Computed values

When hexagonal KAu<sub>4</sub>In<sub>6</sub> (space group P-6m2) (r2SCAN structure) is calculated with r²SCAN + spin-orbit coupling, the product ρλ of resistivity and mean free path (constant mean free path, along a) is 23.3 ×10⁻¹⁶ Ω m², the product ρλ of resistivity and mean free path (constant mean free path, along c) is 13.9 ×10⁻¹⁶ Ω m² and the product ρλ of resistivity and mean free path (constant mean free path, from the conductivity's mean over directions) is 19.0 ×10⁻¹⁶ Ω m². When B2 ScAg (space group Pm-3m) is calculated with r²SCAN (remark: not checked against measurements), the product ρλ of resistivity and mean free path (constant mean free path) is 9.86 ×10⁻¹⁶ Ω m². We ran HSE06 on CsCl-type RhBe (r2SCAN structure) and found that its product ρλ of resistivity and mean free path (constant mean free path) is 6.23 ×10⁻¹⁶ Ω m². We ran PBEsol on A15 trimolybdenum silicide (r2SCAN structure) and found that its product ρλ of resistivity and mean free path (constant mean free path) is 9.69 ×10⁻¹⁶ Ω m².